Simulation summary

[r²SCAN+U] CuMn2O9Sr4 (space group P1): theoretical band-gap energy = 1.94 eV
[HSE06 hybrid DFT] BaFe4O8Sr (space group Imm2): theoretical band-gap energy = 4.54 eV
[HSE06 hybrid DFT] B9Ba3LuO18 (space group P6_3/m): theoretical band-gap energy = 7.15 eV
[r2SCAN meta-GGA] Na2NbO6Ru (space group P2_1/c): theoretical band-gap energy = 0.00 eV
[HSE06 hybrid DFT] ClH2LuO2 (space group P2_1/m): theoretical band-gap energy = 6.38 eV
[r²SCAN+rVV10] Ba6Po5Se (space group C2/m): theoretical band-gap energy = 1.75 eV
[HSE06 hybrid DFT] AuCaSeTe2Y (space group Cmcm): theoretical band-gap energy = 1.33 eV
[HSE06 hybrid DFT] Cl2Pb2S (space group P-3m1): theoretical band-gap energy = 2.33 eV
[HSE06 hybrid DFT] Fr2Se2TeV (space group C2/m): theoretical band-gap energy = 2.01 eV
[HSE06 hybrid DFT] CsH6NaSi (space group P312): theoretical band-gap energy = 2.96 eV
[HSE06 hybrid DFT] SrTaO2N (space group Pmc21): theoretical band-gap energy = 2.29 eV; vs experiment: SrTaO2N (perovskite, I4/mcm): optical gap 2.1 eV (powder, from absorption onset wavelength, diffuse reflectance)
[HSE06 hybrid DFT] Tl2MnCl2F2 (space group I4/mmm): theoretical band-gap energy = 4.10 eV
[HSE06 hybrid DFT] KCr3O8 (space group C2/m): theoretical band-gap energy = 3.13 eV
[HSE06 hybrid DFT] Ag5S7Si2 (space group Cc): theoretical band-gap energy = 0.00 eV
[HSE06 hybrid DFT] BaCr2O7 (space group C2/c): theoretical band-gap energy = 4.07 eV
[HSE06 hybrid DFT] K2CePuO6 (space group Fm-3m): theoretical band-gap energy = 2.42 eV